First-principles data

compound; space group; system; experiment; functional; remark; result
WHf₃Se₈; Pmm2; P on the Se site (site 4 of 4), substitution level 1/16; -; rev-vdW-DF2; -; density of electronic states g(E) within roughly 0.4 eV on either side of the Fermi level 0.418 states/eV per atom
GeBiGaSe₄; -; 2D slab; -; optB88-vdW; doubtful: it includes the strain energy of another functional's geometry; heat of formation -0.31 eV/atom
Zr3TiSe8; Pmm2; sheet, 2 layers; -; PBE+D3(BJ); -; cleaving energy 0.44 J/m^2
α-quartz SiO₂; -; (0001) face, t_film = 9.1 Å; SiO2 (phase not stated): electron affinity = 0.9 eV; PBE+D3(BJ); -; electron affinity 4.20 eV